LDA predicts that Si<sub>2</sub>SeCTe<sub>5</sub> (P3m1) (remark: doubtful) has a density of states within about 0.2 eV of the Fermi level of 0.150 states/eV per atom.
PBE gives SnTiSr<sub>2</sub>O<sub>6</sub> (Fm-3m) (-2.4% uniaxial strain along [110]) a volume of 13 Å³/atom.
PBEsol predicts that Ni<sub>3</sub>Ru<sub>3</sub>Fe<sub>2</sub> (Pmmm) (+2.4% uniaxial strain along [010]) has a volume of 12 Å³/atom.
PET-MAD-S 1.6 (machine-learned potential) predicts that K2TlIn (F-43m) has a volume of 32 Å³/atom.
PBE predicts that VHfO<sub>4</sub> (P-4m2) has a largest spin moment on one atom of 1.044 μB.
LDA predicts that PbCsClBr<sub>2</sub> (P4/mmm) (-1.5% uniaxial strain along [100]) has a volume of 37 Å³/atom.
HSE06@PBE gives LiIO<sub>3</sub> (P6<sub>3</sub>) (+1% biaxial strain in the (0001) plane) a calculated smallest direct gap of 5.177 eV.
LDA predicts that Co<sub>3</sub>Ir<sub>3</sub>W<sub>2</sub> (Amm2) has a net magnetic moment of 0.0 μB/atom.